Simulation summary

r²SCAN gives BaF2 in Fm-3m (fluorite-type structure, in tension along [110], other stresses relaxed) (remark: past the first instability in r2SCAN) a true stress σ at a tensile strain of 17.5% of 8.50 GPa, a true stress σ at a tensile strain of 20% of 8.93 GPa, a true stress σ at a tensile strain of 22.5% of 9.18 GPa, a true stress σ at a tensile strain of 25% of 9.27 GPa, a true stress σ at a tensile strain of 27.5% of 9.24 GPa and a true stress σ at a tensile strain of 30% of 9.09 GPa.